Formula; Functional; Bulk modulus [GPa]
matlockite-type PbBrF; vdW-DF2, Reuss's bound, as under hydrostatic pressure; 29